Simulation summary

crystal	symmetry	case	lab value	method	remark	result
Y3Zn2Al7	R-3m	neutral Y vacancy (20-fold site), 48-atom cell	-	DFT-HSE06	-	electronic DOS in a window of about ±0.4 eV centered on the Fermi energy 0.250 states/eV per atom
CaGa₃Al	I4mm	-	-	SOGGA	-	electronic DOS in a window of about ±0.4 eV centered on the Fermi energy 0.261 states/eV per atom
(0 0 1) AuAl surface	P4/nmm	film 10.5 angstroms in thickness	-	DFT-r2SCAN	doubtful	electronic DOS in a window of about ±0.2 eV centered on the Fermi energy 0.268 states/eV per atom
Fe2CoPd9	P4/mmm	Ni substituting for Co, 1 in 4	-	r²SCAN+rVV10	-	M_tot per cell 46.19 Bohr magnetons; largest local magnetic moment (spin contribution) 3.567 Bohr magnetons
AuIn	P2₁/m	neutral Au on the In site, supercell of 24 atoms	-	DFT-PBEsol	doubtful: it relaxed to a cell whose proportions differ from the given one's by over 8%	electronic DOS in a window of about ±0.4 eV centered on the Fermi energy 0.322 states/eV per atom
Ca3HfPd4	P4/mmm	neutral Pd vacancy (8-fold site), 32-atom cell, from the pure elements	-	OFR2	doubtful: it includes the strain energy of another functional's geometry	defect formation energy 1.0 eV
HfIrRhSn	I-4m2	-	-	DFT-r2SCAN	doubtful: the average over energy may be far from the value at the Fermi level itself, and can even change the other way	electronic DOS in a window of about ±0.4 eV centered on the Fermi energy 0.366 states/eV per atom
Mg₅La₆Ag	Cmmm	neutral vacant La site (14-fold site), supercell of 36 atoms	-	DFT-PBEsol	-	electronic DOS in a window of about ±0.4 eV centered on the Fermi energy 1.064 states/eV per atom
(1 0 0) Pb₂OF₂ surface	P4₂/nmc	film 12.3 angstroms in thickness	-	DFT-HSE06	-	calculated lowest direct band-gap energy E_dir 4.443 eV
BaMgSiS₄	P2₁/m	substitutional Cs impurity at the Ba site, 1 out of 4	-	DFT-PBEsol	-	energy of substitution 2.7 eV
Ru3NiAl4	I4/mmm	neutral Ru-on-Ni antisite, 32-atom cell, from the pure elements	-	PET-OMat-S (machine-learned potential)	-	defect formation energy 0.4 eV
(0 1 0) Cd₄HgSe₂Te₃ surface	R3m	film 6.7 angstroms in thickness	-	SG4	-	calculated lowest direct band-gap energy E_dir 1.321 eV
(1 1 0) CdHg₂Se₂Te surface	Cmc2₁	film 19.8 angstroms in thickness	-	DFT-PBEsol	-	γ_surf 0.2 J/m2
CsCdCl₂Br	P4/mmm	neutral vacant Cl site, supercell of 40 atoms	-	DFT-HSE06	doubtful: the k-mesh, or the interpolation on it, may be too coarse	calculated largest eigenvalue gap in the neighborhood of the Fermi level 2.493 eV
TaTiWMo₅	P4₂/mmc	-	-	DFT-HSE06	-	electronic DOS in a window of about ±0.4 eV centered on the Fermi energy 0.531 states/eV per atom
La4PtPd3	Pmm2	In substituting for Pd (site 2 of 3), 16.7% In	-	AM05	-	electronic DOS in a window of about ±0.4 eV centered on the Fermi energy 0.793 states/eV per atom
KSrCaBiO₅	Imm2	-	-	GW (G0W0@HSE06)	-	calculated VBM–CBM gap 3.8 eV
half-Heusler ZrPdGe	-	substitutional Sc impurity at the Zr site, 1 out of 8	-	DFT-HSE06	doubtful: it includes the strain energy of another functional's geometry	energy of substitution 0.2 eV
(1 0 0) SrMgAu₅ surface	I-4m2	film 7.1 angstroms in thickness	-	r²SCAN+SOC	doubtful: it includes the strain energy of another functional's geometry	γ_surf 1.0 J/m2
Zr6PS9Te2	-	sheet, far pair	-	optPBE-vdW	doubtful	ionisation energy 5.9 eV
(10-10) K₂HfH₆ surface	P-62m	film 16.3 angstroms in thickness	-	DFT-HSE06	-	calculated VBM–CBM gap 3.9 eV
(1 0 1) Zr₅AlPb₂ surface	I4/mcm	film 9.9 angstroms in thickness	-	DFT-r2SCAN	-	mean nearest-neighbour distance 2.883 Å; height difference between the highest and lowest nuclei in the film 8.648 Å; min. internuclear distance 2.747 Å
Ti₃Mo	Imma	-	-	DFT-PBEsol	-	calculated VBM–CBM gap 0.0 eV
Rh₄Co	C2/m	-	-	EV93	-	electronic DOS in a window of about ±0.2 eV centered on the Fermi energy 1.310 states/eV per atom; DOS spin polarization near EF -6.06 %; largest local magnetic moment (spin contribution) 1.820 Bohr magnetons
IrBi2	C2/m	(001) surface, 11.4 Å film	bulk IrBi2 (phase not stated): band gap = 0 eV (a metal, no gap)	DFT-HSE06	-	calculated VBM–CBM gap 0.0 eV
(0 1 0) potassium zirconium fluoride surface	C2/c	film 11.4 angstroms in thickness	-	DFT (LDA)	-	calculated lowest direct band-gap energy E_dir 5.674 eV
CaFe₂Si₂	Fmmm	-	-	DFT-PBEsol	-	magnetization M 0.3 μB per atom
Mg₂ScPd	Cmcm	substitutional Zn impurity at the Mg site, 1 out of 12	-	TM	-	electronic DOS in a window of about ±0.4 eV centered on the Fermi energy 0.623 states/eV per atom
Ti₃MoRh₂	P4/mmm	-	-	vdW-DF3-opt1	-	electronic DOS in a window of about ±0.2 eV centered on the Fermi energy 0.711 states/eV per atom
Sc₃PtGa₅	P-62m	-	-	DFT-HSE06	doubtful: it includes the strain energy of another functional's geometry	ΔEf -0.9 eV atom⁻¹
(11-20) KVSe₂ surface	P6₃/mmc	film 3.5 angstroms in thickness	-	PBEsol+SOC	-	largest local magnetic moment (spin contribution) 1.949 Bohr magnetons; largest orbital moment magnitude on any atom 0.021 Bohr magnetons
(1 0 0) GeSiC surface	I4₁md	film 10.0 angstroms in thickness	-	DFT-r2SCAN	-	mean nearest-neighbour distance 1.925 Å; height difference between the highest and lowest nuclei in the film 8.961 Å; min. internuclear distance 1.802 Å